DFT results

Crystal, Case, Functional, Remark, Activation barrier (from the adsorbed state) [eV], Transition-state energy (relative to the separated reactants) [eV]
"H/O/TiN(111) with a full O layer on the next-layer N sites and an H:O ratio of 1:3, H sitting on O", "reaction O-H* + Ru(C6H6)(chd) → O-Ru(C6H6)(chd·H)* (Ru(C6H6)(chd) = (benzene)(1,3-cyclohexadiene)ruthenium), 0.93 nm² periodic slab model", r2SCAN+rVV10, this method missed its lab check on barriers; a lower path may exist; the saddle may be that of another motion, 1.60, 0.64